First-principles data

monoclinic AgP2 (No. 14)
functional: r²SCAN
elastic tensor component C46: -19.8 GPa